DFT results

AlWHf₂ (P4/mmm) by DFT (r2SCAN) -> mean net atomic charge of Hf from Bader analysis 1.11 e, mean net atomic charge of W from Bader analysis -1.48 e, mean net atomic charge of Al from Bader analysis -0.74 e
Ba3Sr4Ca3 (Pm) by DFT (r2SCAN) -> mean net atomic charge of Ba from Bader analysis 0.47 e, mean net atomic charge of Sr from Bader analysis 0.31 e, mean net atomic charge of Ca from Bader analysis -0.88 e